Computed values

monoclinic ZrO2, complex of a fluorine-on-oxygen substitution and a titanium-on-zirconium substitution, charge -1, spin 1, on the O site with 3 Zr at a mean 2.09 Å, about C1 symmetry, nucleus: Ti with 6 O at 2.14 to 2.29 Å and 1 F at 2.20 Å, part of the defect and with the most spin by HSE06 (remark: transition-metal guests' couplings missed their lab check; the orbital term is left out, and may be large) -> axial ⁴⁷Ti hyperfine coupling b (A∥ = a + 2b) -2.52 MHz
rutile TiO2 (P4_2/mnm, #136), oxygen vacancy, charge 0, spin 1, about C1 symmetry, nucleus: Ti with 6 O at 1.98 to 2.05 Å, 7.52 Å from the atom with the most spin by DD-PBE0 on HSE06 geometries (remark: hardly checked against measurements for such a metal; the orbital term is left out, and may be large) -> axial ⁴⁷Ti hyperfine coupling b (A∥ = a + 2b) 5.22 MHz
HfO2 (Pca2_1, #29), complex of a fluorine-on-oxygen substitution and a titanium-on-hafnium substitution, charge 0, spin 1/2, on the O site with 3 Hf at a mean 2.10 Å, about C1 symmetry, nucleus: Ti with 6 O at 2.04 to 2.39 Å and 1 F at 2.15 Å, part of the defect and with the most spin by r2SCAN on HSE06 geometries (remark: transition-metal guests' couplings missed their lab check; the electron may be partly the host's own; the orbital term is left out, and may be large; in a test radical the isotropic part was over 25% off the all-electron value) -> axial ⁴⁷Ti hyperfine coupling b (A∥ = a + 2b) 16.7 MHz
4H-SiC, complex of a silicon-on-carbon antisite defect and a titanium-on-silicon substitution, 4H polytype, charge +3, spin 1/2, on the quasi-cubic site of C and the quasi-cubic site of Si, about Cs symmetry, nucleus: Ti with 2 Si at 2.25 to 2.29 Å and 4 C at 2.33 to 2.63 Å, part of the defect and with the most spin by DD-PBE0 on HSE06 geometries (remark: transition-metal guests' couplings missed their lab check; the ground state is unsure; the orbital term is left out, and may be large) -> axial ⁴⁷Ti hyperfine coupling b (A∥ = a + 2b) 8.28 MHz